tetragonal RuCu<sub>3</sub>Al<sub>5</sub> in I-4m2 was studied in r²SCAN, where its volume per atom equals 15.4 Å³/atom.